First-principles data

| Formula | Case | Theory | Remark | Result |
|---|---|---|---|---|
| clean (101̄0) surface of AlN | surface Al atom (bonded to 3 N, and to O of the adsorbate; level with the adsorbate-free surface's top heavy atom; Al-N 1.87 to 1.90 Å, Al-adsorbate O 1.88 Å; one of 3 alike) beside intact adsorbed Mo(CO)6, coverage 1.08 per nm² | r2SCAN on r2SCAN+rVV10 geometries | a bond of the surface opens | Bader charge on Al in the ground state 2.43 e; Bader charge of Al with the core hole (hole charge included) 2.71 e; initial-state Al 2p3/2 CLS range over like atoms (max − min) 0.63 eV |
| amorphous HfO₂ with a surface OH density of 6.7 nm⁻² | Al atom (in C6H19AlN3; bonded to 3 N, and to O of the surface) of reacted Al(NMe2)3 (turned into C6H19AlN3 (with H from the slab, on Hf and O)), coverage 0.84 per nm² | r2SCAN on r2SCAN+rVV10 geometries | one small patch, and a learned potential made the glass; other products may be lower | Bader charge on Al in the ground state 2.42 e; Bader charge of Al with the core hole (hole charge included) 2.79 e; change in adsorbate Bader electron population from the ground state to the core-hole state (overestimates electron transfer) 0.19 |